Simulation summary

the reaction BH2OC(CH3)(CHC(CH3)(O))* → acac* + BH2* on Ir(100), acac: acetylacetonate by harmonic transition-state theory on optB88-vdW//rev-vdW-DF2 (remark: the same calculation in rev-vdW-DF2 missed its lab check on barriers; the barrier may be far too high, as the path may not begin at the reactant's lowest pose; a reactant or product has no intact minimum; further bonds break past the saddle) => log10 of the reactive sticking coefficient at 300 °C 0.0
cleavage of HCOOH* into HCOO* and H* on the (0001) face of ruthenium predosed with 1.9 chd per square nanometre, 1.59 nm² cell, chd: 1,3-cyclohexadiene by harmonic transition-state theory on optB88-vdW//rev-vdW-DF2 (remark: the same calculation in rev-vdW-DF2 missed its lab check on clean surfaces' barriers; any barrier to entering the layer is left out) => common logarithm of the reaction probability per surface collision from the gas phase at 300 °C, layer blocking not included 0.0
reaction MoH2Cp2* → MoHCp2* + H* on Mo(110) by harmonic transition-state theory on r2SCAN+rVV10//rev-vdW-DF2 (remark: the same calculation in rev-vdW-DF2 missed its lab check on barriers; it probably has a faster way to split) => log10 of the reactive sticking coefficient at 300 °C 0.0